{"formula": "LiSbSe2", "sg": "Cm", "case": "(010) surface, film thickness 8.4 Å", "xc": "HSE06@PBE", "calculated smallest valence-to-conduction band gap at the same k-point [eV]": 0.399}
{"formula": "tetragonal BiOBr", "sg": "P4/nmm", "case": "sheet, 2 layers", "measured": "bulk BiOBr (P4/nmm): smallest direct gap = 3.0 eV (293 K, optical absorption)", "xc": "HSE06@PBE", "calculated smallest valence-to-conduction band gap at the same k-point [eV]": 3.579}